1. step with initial state cyclo[C(C(C)(CH3))CHCC(CH2)CHCH]* and final state cyclo[C(C(C)(CH3))CCC(CH2)CHCH]* + H* on Ru (0001): RPBE//rev-vdW-DF2 (remark: not checked against measurements) reaction energy (each species adsorbed separately) -0.05 eV
2. conversion of surface-bound Al(CH3)3 and MoO2Cl2 into surface-bound Al(CH3)3Cl and MoO2Cl on Mo(321): r2SCAN+rVV10//rev-vdW-DF2 (remark: this method puts whole depositions too far uphill) reaction energy (each species adsorbed separately) 0.79 eV